Relaxed structures from a DFT study of cleavage through a sheet of Mn on Mo sites in the (001) plane of MoSi2 (I4/mmm); C11b structure, 2.44 Mn per nm² or 1 per 4 primitive cells of the plane, neutral cell, cut between atomic planes 1.33 Å apart, with Si outermost on both sides

They can include metastable forms, forms that only their symmetry keeps from distorting, and reference structures, such as a clean host or a free molecule. Many lattices were held, and may come from another functional. Learned potentials proposed many of the starting structures, and made any amorphous part.

A slab (1 Mn, 11 Mo and 24 Si atoms, net moment 2.5 μB), relaxed in r2SCAN with the first 12 atoms held:
36
Lattice="6.4041 0 0 0 6.4041 0 0 0 22.9" pbc="T T F"
Si 1.602 1.601 10.159
Si 4.804 1.601 10.159
Si 1.602 4.803 10.159
Si 4.804 4.803 10.159
Mo 0.001 0 11.446
Mo 3.203 0 11.446
Mo 0.001 3.202 11.446
Mo 3.203 3.202 11.446
Si 1.602 1.601 12.734
Si 4.804 1.601 12.734
Si 1.602 4.803 12.734
Si 4.804 4.803 12.734
Si 0 0.001 6.363
Si 3.205 0.001 6.363
Si 0 3.201 6.363
Si 3.205 3.201 6.363
Mo 1.602 1.601 7.568
Mo 4.804 1.601 7.571
Mo 1.602 4.803 7.567
Mo 4.804 4.803 7.568
Si 0.002 3.203 8.851
Si 3.203 3.203 8.851
Si 0.002 6.403 8.851
Si 3.203 6.403 8.851
Si 0.003 3.204 14.045
Si 3.201 3.204 14.045
Si 0.003 6.402 14.045
Si 3.201 6.402 14.045
Mn 4.804 1.601 15.101
Mo 1.602 1.601 15.346
Mo 1.602 4.803 15.344
Mo 4.804 4.803 15.346
Si 3.38 0.176 16.514
Si 6.229 0.176 16.514
Si 3.38 3.025 16.514
Si 6.229 3.025 16.514

A periodic cell of the crystal with a sheet of the guest (MnMo11Si24, net moment 0.7 μB), relaxed in r2SCAN with its height free:
{"group": "C2/m", "cell": {"a": 9.057, "b": 9.057, "c": 11.879, "beta": 100.99}, "sites": [["Mn", "2d", 0, 0.5, 0.5], ["Mo", "2c", 0, 0, 0.5], ["Mo", "4f", 0.25, 0.25, 0.5], ["Mo", "4i", 0.166, 0.5, 0.1675], ["Mo", "4i", 0.1678, 0, 0.1677], ["Mo", "8j", 0.0831, 0.2509, 0.8324], ["Si", "4i", 0.0553, 0.5, 0.721], ["Si", "4i", 0.0556, 0, 0.7223], ["Si", "4i", 0.1105, 0, 0.9424], ["Si", "4i", 0.1108, 0.5, 0.943], ["Si", "4i", 0.2196, 0.5, 0.3917], ["Si", "4i", 0.2262, 0, 0.3917], ["Si", "8j", 0.0271, 0.2533, 0.6083], ["Si", "8j", 0.1393, 0.2499, 0.057], ["Si", "8j", 0.1944, 0.25, 0.2777]]}
